Computed values

Task: estimate the DFT-PBEsol result for CsRbClI (Cmm2, no. 35).
Answer: highest zone-centre vibration of the computed cell 109.2 cm⁻¹

Q: What does DFT (r2SCAN) give for GaAlAsP (P3m1, no. 156)?
A: The highest zone-centre vibration of the computed cell is 423.0 cm⁻¹.

Task: estimate the rigid-ion Morse (force field) result for cubic perovskite strontium stannate.
Answer: highest zone-centre vibration of the computed cell 881.5 cm⁻¹

Task: estimate the DFT-PBEsol result for Sn4SeS3 (Pm-3m, no. 221).
Answer: highest zone-centre vibration of the computed cell 107.4 cm⁻¹

Task: estimate the PET-OMat-S (machine-learned potential) result for Sc3B5N8 (Cm).
Answer: highest zone-centre vibration of the computed cell 1274 cm⁻¹

Task: estimate the PET-OMat-S (machine-learned potential) result for LiMgAg2 (P4/mmm).
Answer: highest zone-centre vibration of the computed cell 304.2 cm⁻¹

Task: estimate the DFT-PBEsol result for ZnCdTe2 (Pm).
Answer: highest zone-centre vibration of the computed cell 171.6 cm⁻¹ and energy of mixing from ZnTe and CdTe in the R3m structure 10.75 meV/atom

Task: estimate the MACE-MPA-0 (machine-learned potential) result for CdHg3S2Te2 (Cmm2, no. 35).
Answer: highest zone-centre vibration of the computed cell 223.4 cm⁻¹

Q: What does PET-OMat-S (machine-learned potential) give for PdPt3GeSi3 (Pm, no. 6)?
A: The highest zone-centre vibration of the computed cell is 380.4 cm⁻¹ and the energy of mixing from Pt4GeSi3 and Pd4GeSi3 in the Pm structure is -2.405 meV/atom.

Task: estimate the DFT-PBE result for antiperovskite Ca3PbO.
Answer: highest zone-centre vibration of the computed cell 269.4 cm⁻¹

Task: estimate the DFT-PBEsol result for Cd2HgZn3Se3Te3 (P31m, no. 157).
Answer: highest zone-centre vibration of the computed cell 193.4 cm⁻¹ and energy of mixing from HgZnSeTe and CdZnSeTe in the P3m1 structure 0.246 meV/atom

Task: estimate the PET-OMat-S (machine-learned potential) result for Cs2PbGeIBr5 (I4mm, no. 107).
Answer: highest zone-centre vibration of the computed cell 152.6 cm⁻¹

Q: What does PBE+D3(BJ) give for rock-salt LiCl (Fm-3m)?
A: The highest zone-centre vibration of the computed cell is 258.5 cm⁻¹.

Q: What does DFT-PBEsol give for MgGeTi2O6 (R3, no. 146)?
A: The highest zone-centre vibration of the computed cell is 695.3 cm⁻¹ and the hole mass (harmonic mean over directions) is 5.048 m_e.

Task: estimate the DFT-PBE result for BaSrTi2O6 (R3m).
Answer: highest zone-centre vibration of the computed cell 770.1 cm⁻¹

Task: estimate the DFT-PBEsol result for La2LuScO6 (P3m1).
Answer: highest zone-centre vibration of the computed cell 634.5 cm⁻¹

Task: estimate the DFT-PBE result for Ga2LaYO6 (R32, no. 155).
Answer: highest zone-centre vibration of the computed cell 664.5 cm⁻¹

Q: What does SevenNet-l3i5+D3(BJ) (machine-learned potential) give for CdHgTe2 (P-4m2, no. 115)?
A: The highest zone-centre vibration of the computed cell is 150.6 cm⁻¹ and the energy of mixing from HgTe and CdTe in the F-43m structure is 3.855 meV/atom.

Q: What does Stillinger-Weber (force field) give for CdHgSSe (P3m1, no. 156)?
A: The highest zone-centre vibration of the computed cell is 344.3 cm⁻¹.

Task: estimate the MACE-MPA-0 (machine-learned potential) result for GeSn5N8 (Pm, no. 6).
Answer: highest zone-centre vibration of the computed cell 735.9 cm⁻¹

Task: estimate the DFT (LDA) result for BaPbTiSnO6 (F-43m, no. 216).
Answer: highest zone-centre vibration of the computed cell 803.0 cm⁻¹

Q: What does PET-OMat-S (machine-learned potential) give for Al2B2PN3 (Fmm2, no. 42)?
A: The highest zone-centre vibration of the computed cell is 852.2 cm⁻¹.

Q: What does MACE-MPA-0 (machine-learned potential) give for TaNbV2O10 (Pm) (remark: doubtful: it relaxed to a cell whose proportions differ from the given one's by over 8%)?
A: The highest zone-centre vibration of the computed cell is 921.4 cm⁻¹.

Task: estimate the MACE-MPA-0 (machine-learned potential) result for ZnHgTe2 (P-4m2).
Answer: highest zone-centre vibration of the computed cell 149.3 cm⁻¹ and energy of mixing from HgTe and ZnTe in the F-43m structure 14.57 meV/atom